Simulation summary

With transition-state theory on rev-vdW-DF2//r2SCAN+rVV10, we obtain for the reaction O-[C3H9Si]* + RuCp2 → O-Ru(C5H5)* + [C3H9Si]C5H5 (RuCp2 = bis(cyclopentadienyl)ruthenium) at a full inhibitor layer of (dimethylamino)trimethylsilane (bound by SiMe3(NMe2) + H* → SiC3H9* + C2H7N; 0.7 per nm²) on methylated amorphous SiO2 with 2.8 × 10¹⁴ Si-CH3/cm² and 1.4 × 10¹⁴ OH/cm² (SiOCH model) (at a gas pressure of 10 Pa, in a 1.45 nm² simulation cell) (remark: not checked against measurements; a higher saddle may lie on the way; from a constrained structure, not a true saddle; one patch of a glass that a learned potential made; the slab may have a lower form; with estimated vibrations) a log10 of the net rate per site in s⁻¹, ignoring competing reactions (150 °C) of -35.7, a log10 of the net rate per site in s⁻¹, ignoring competing reactions (250 °C) of -29.0 and a log10 of the net rate per site in s⁻¹, ignoring competing reactions (350 °C) of -24.4.